Computed values

Within PBE, a cubic NiCuAl(110) slab (space group F-43m) (3.9 Å thick) is found to have a surface energy of 1.2 J/m^2.